Within r2SCAN ΔSCF, a Pt atom (bonded to 9 Pt at 2.77 to 3.06 Å and 2 Hf at 2.88 to 3.15 Å; 2.9 Å from the defect's centre; 0.3 Å outside the electrode's outer plane) at H on O's site (1.9 Å into the amorphous HfO2 from the electrode's outer plane) in a stack of Pt(111)/a-HfO2/Pt(111) (remark: atoms' shifts narrowly missed their lab check; one small model of the interface; the stack has a lower, rebuilt form; includes a wider rearrangement of the stack; atoms move off their sites) is found to have a Pt 4f XPS chemical shift from the mean line of the electrode interior in the defect-free stack of 0.00 eV.